Computed values

DD-RSH-CAM gives Zr on Ge's site in Ge4Se3S (P-1) (an ordered alloy, on the 2i site with 1 S + 2 Se neighbours at a mean 2.53 Å) (remark: a lower state may be missing) an emission width at 300 K (electron capture at charge +2) of 0.24 eV.
HSE06 hybrid DFT gives an oxygen divacancy (V_O–V_O) in HZO (HfZrO₄) (Pc) (alloy with ordered site occupancies, energetically preferred defect structure taken separately for each charge) (remark: the supercell may bias an open shell's anisotropy; its two charges lie on unlike sites or axes; a charge isn't stable at this strain; not checked against measurements) a transition level above the valence band top at +2% biaxial strain in the (001) plane (+1/0) of 3.860 eV.